Computed values

| Formula | System | Method | Remark | Result |
|---|---|---|---|---|
| α-cristobalite SiO2(101) surface with a single-silanol density of 4.9 nm⁻² | reaction O-HfI3* + H → O-HfI2* + HI (ligand's removal by a hydrogen atom; following O-H* + HfI4 → O-HfI3* + HI; the grafted Hf is bonded to one O and one OH of the surface), slab model with a 1.63 nm² lateral cell | r²SCAN+rVV10 | not checked against measurements | adsorption energy of the reactant before it reacts (negative values mean binding) -0.04 eV; E_rxn (separated products vs. separated reactants) 0.53 eV; ΔE_rxn from the separated reactants to the adsorbed products, prior to desorption -0.27 eV; product desorption energy 0.80 eV |
| Si(111), with one H on each top Si atom | etch step (*Si)GeCl3 + H(g) → *Si• + GeHCl3(g) (H• breaking the last Ge-Si back bond, from the Ge side), 1.15 nm² cell | HSE06-D3(BJ)//r²SCAN+rVV10 with a CCSD(T) cluster correction | not checked against measurements | ΔE_ads before reaction (negative if bound) 0.00 eV; reaction energy at infinite separation of both reactants and products -0.39 eV |